Calculated properties

Within PBEsol, MoAl2Sr3O9 (space group P-3m1, #164) is found to have an incompressibility of 171 GPa.
Within PET-OMat-S (machine-learned potential), Cu5Sc (space group F-43m, #216) is found to have an incompressibility of 118 GPa.
Within MACE-MPA-0 (machine-learned potential), CoLaBC (space group Cc, #9) is found to have an incompressibility of 145 GPa.
Ba2Sr2Ca3 (space group P-1) was studied in PET-OMAD-S (machine-learned potential), where its incompressibility equals 12 GPa.
SiSO (space group I2_12_12_1, #24) was studied in PBEsol, where its incompressibility equals 30 GPa.
Within PBEsol, Ni2CoMo3Si3 (space group Imm2, #44) is found to have an incompressibility of 205 GPa.
Within PET-MAD-S 1.6 (machine-learned potential), Al2PBi (space group I-42d, #122) is found to have an incompressibility of 60 GPa.
Within MACE-MPA-0 (machine-learned potential), MoPAs (space group Cmc2_1, #36) is found to have an incompressibility of 152 GPa.
Within PBEsol, In2AuAgTe8 (space group P-1, #2) is found to have an incompressibility of 48 GPa.
Within PBEsol, Sc2Ba2Sb2P (space group I4/mmm, #139) is found to have an incompressibility of 46 GPa.
Within PBEsol, ZnPd2Sc3 (space group P4/mmm, #123) is found to have an incompressibility of 108 GPa.
InCuAgHf (space group F-43m, #216) was studied in PET-OMAD-S (machine-learned potential), where its incompressibility equals 120 GPa.
Zn3AuMg2 (space group R-3m, #166) was studied in PBEsol, where its incompressibility equals 89 GPa.
WMo5Nb2 (space group Immm, #71) was studied in PBEsol, where its incompressibility equals 261 GPa.
Co8Rh (space group I4/mmm, #139) was studied in MACE-MPA-0 (machine-learned potential), where its incompressibility equals 201 GPa.
RuCo2Ni2Al5 (space group P4mm) was studied in MACE-MPA-0 (machine-learned potential), where its incompressibility equals 178 GPa.
Mo3TaW5 (space group Imm2, #44) was studied in MACE-MPA-0 (machine-learned potential), where its incompressibility equals 343 GPa.
Within PBEsol, GaBa5 (space group P4/mmm, #123) is found to have an incompressibility of 11 GPa.
VAu5 (space group P2/m) was studied in r2SCAN, where its incompressibility equals 145 GPa.
Within PET-OMat-S (machine-learned potential), NiTiSc (space group Pnma, #62) is found to have an incompressibility of 100 GPa.
Within PET-OMat-S (machine-learned potential), Sc3BiSeS5 (space group P21/m) is found to have an incompressibility of 67 GPa.
LaCN2Cl (space group P2_1/m, #11) was studied in optPBE-vdW, where its incompressibility equals 77 GPa.
Within PET-OMat-S (machine-learned potential), Sn2Pb3MgSe6 (space group P3m1, #156) is found to have an incompressibility of 47 GPa.
InNaAs (space group P-1, #2) was studied in SevenNet-l3i5 (machine-learned potential), where its incompressibility equals 23 GPa.
In4SiCS2 (space group I-42m, #121) was studied in PBEsol+D3, where its incompressibility equals 71 GPa.
Within PET-OMAD-S (machine-learned potential), Y4Se3STe2 (space group C2) is found to have an incompressibility of 41 GPa.
Within PET-MAD-S 1.6 (machine-learned potential), Ga2Se5 (space group I4/m, #87) is found to have an incompressibility of 25 GPa.
Within PBEsol, Ba2Ga3Ge (space group P6/mmm) is found to have an incompressibility of 44 GPa.
MgW4Ir5 (space group P4/mmm) was studied in PET-OMAD-S (machine-learned potential), where its incompressibility equals 263 GPa.
Within PET-OMAD-S (machine-learned potential), WTi4Ge3 (space group I4/mcm, #140) is found to have an incompressibility of 152 GPa.
PtNi5Co4 (space group Amm2, #38) was studied in EAM (force field), where its incompressibility equals 187 GPa.
MoBi6O12 (space group R-3, #148) was studied in PBEsol, where its incompressibility equals 92 GPa.